1. Ti2PtPdGa2 (P-6m2), at 12 GPa: N12 (remark: without LO-TO splitting) highest phonon wavenumber at q = 0 (without LO–TO splitting) 302 1/cm
2. Mg2CdZnTe4 (Amm2): PET-OMAD-S+D3(BJ) (machine-learned potential) (remark: without LO-TO splitting) highest phonon wavenumber at q = 0 (without LO–TO splitting) 275 1/cm
3. Zr3S5Te (P3m1): r2SCAN+D3(BJ) (remark: without LO-TO splitting) highest phonon wavenumber at q = 0 (without LO–TO splitting) 342 1/cm
4. Ni3Ti (Pm-3m), on the lattice of TiRh3: GAM (remark: without LO-TO splitting) highest phonon wavenumber at q = 0 (without LO–TO splitting) 192 1/cm
5. LuSi2NbO8 (I-4m2): DFT-r2SCAN (remark: without LO-TO splitting) highest phonon wavenumber at q = 0 (without LO–TO splitting) 1072 1/cm
6. V2NiPd5 (I4/mmm): DFT-r2SCAN (remark: doubtful; without LO-TO splitting) highest phonon wavenumber at q = 0 (without LO–TO splitting) 257 1/cm
7. Pt2SrBaGe6 (Amm2), -0.5% uniaxial strain along [001]: DFT-r2SCAN (remark: without LO-TO splitting) highest phonon wavenumber at q = 0 (without LO–TO splitting) 232 1/cm
8. AlPdTiLi (F-43m): BEEF-vdW (remark: without LO-TO splitting) highest phonon wavenumber at q = 0 (without LO–TO splitting) 473 1/cm